Within r2SCAN+rVV10, C5H5ClN2 [P2_1/c, no. 14] is found to have a mean electron mass of 7.60 m_e.
Within hybrid DFT (HSE06), Li5Ni5Sn2O12 [C2, no. 5] is found to have a calculated least direct gap of 1.99 eV and a calculated band gap with spin-orbit coupling of 1.96 eV.
Within r2SCAN+rVV10, Cs2SrEuSb2 [P-4m2, no. 115] is found to have a largest spin moment within a sphere of 6.95 μB.
Hf2Ti3In3 [Immm, no. 71] was studied in DFT (r2SCAN), where its plasma frequency equals 2.18 eV, its rms Fermi velocity equals 2.72 ×10⁵ m/s, its resistivity times mean free path equals 29.9 ×10⁻¹⁶ Ω m², its lowest plasma frequency equals 1.76 eV, its highest plasma frequency equals 2.82 eV and its resistivity times mean free path along best axis equals 19.3 ×10⁻¹⁶ Ω m².
Ba3MgZn [Cmcm, no. 63] was studied in DFT (r2SCAN), where its absorption of a small sphere in water (400 to 700 nm) equals 37 μm²/μm³ and its absorption of a small sphere in water (700 to 1350 nm) equals 8.5 μm²/μm³.
Within r2SCAN+U+rVV10, Rb2NiBr4Cl2 [I4/mmm] is found to have an interband ε2 (3 eV) of 3.0 and an interband ε2 (5 eV) of 1.1.
MgZn2Ga2 [I4/mmm, no. 139] was studied in DFT (r2SCAN), where its width of hyperbolic range equals 0.16 eV and its mean interband ε2 from 800 to 2500 nm equals 15.
Within r2SCAN+rVV10, K3PbCe3S8 [R-3m, no. 166] is found to have a volume of 28.6 Å³/atom.